DFT results

[r2SCAN] m-HfO₂, nearest-neighbor Ta_{Hf}–Ca_{Hf} pair, in its lowest form at each charge (remark: the supercell may bias an open shell's anisotropy; not checked against measurements): linear strain dependence of the formation energy under in-plane biaxial tension on (001), defect charge -2, Fermi level pinned at the valence band edge = -168 meV/%, strain derivative of the defect formation energy under uniaxial tension along [100], charge state -2, Fermi level at the VBM = -126 meV/%